Simulation summary

crystal & system & functional & remark & result \\
\hline
wurtzite GaN doped with 16.7% Gd on the cation sites & (0001) film, +2% biaxial strain, one Ga$_{40}$Gd$_{8}$N$_{48}$ SQS, single-domain & r²SCAN+rVV10 & not checked against measurements & e33 piezoelectric coefficient 1.58 C/m²; e31 piezoelectric coefficient -0.42 C/m²; e15 piezoelectric coefficient -0.23 C/m²; e$_{31}$,f -1.03 C/m² \\
wurtzite Ga$_{0.75}$Sc$_{0.25}$N with charge-compensating vacancies on 2.08% of cation sites and 2.08% of N sites & cell and ions relaxed to zero stress, one Ga$_{35}$Sc$_{12}$N$_{47}$ SQS cell, single ferroelectric domain & r²SCAN+rVV10 & not checked against measurements & e33 piezoelectric coefficient 1.40 C/m²; e31 piezoelectric coefficient -0.40 C/m²; e15 piezoelectric coefficient -0.26 C/m²; e$_{31}$,f -0.97 C/m² \\
Pca2₁ ZrO$_{2}$ with 6.25% Yb on cation sites, compensated by vacancies on 1.56% of O sites & 0 GPa, Zr$_{30}$Yb$_{2}$O$_{63}$ quasirandom supercell, single configuration, single domain, 1-axis on the long axis, 3-axis on the polarization vector as defined from cubic fluorite & HSE06 & not checked against measurements & e33 piezoelectric coefficient -1.16 C/m²; e31 piezoelectric coefficient -1.56 C/m²; e32 piezoelectric coefficient -1.61 C/m²; e15 piezoelectric coefficient -0.24 C/m²; e24 piezoelectric coefficient 0.63 C/m² \\
polar orthorhombic (Pca21) ZrO2 with Bi on 18.8% of the cation sites and compensating vacancies on 4.69% of the O sites & stress-free, one quasi-random Zr26Bi6O61 cell, single domain, axis 1 the long one and 3 along the polarization as counted from fluorite & HSE06 & not checked against measurements; a more distorted form of the stress-free polar phase is lower & e33 piezoelectric coefficient -0.95 C/m²; e31 piezoelectric coefficient -2.23 C/m²; e32 piezoelectric coefficient -2.55 C/m²; e15 piezoelectric coefficient -0.38 C/m²; e24 piezoelectric coefficient 0.05 C/m² \\